V4Na3O8 (space group Pmmn, orthorhombic) was studied in r²SCAN, where its net magnetic moment μ equals 0.47 μB per atom. NiPtCoMn (space group Pmmm, orthorhombic) (-1.5% isotropic strain within the (001) plane) was studied in GGA-PBEsol, where its net magnetic moment μ equals 1.10 μB per atom.